DFT-r2SCAN predicts that a native Si interstitial (Si_i) in tantalum disilicide (TaSi2) [P6_222, hexagonal] has a defect relaxation volume (243-site supercell) of 18.3 Å3 and a d_min(defect–Si) of 2.22 Å.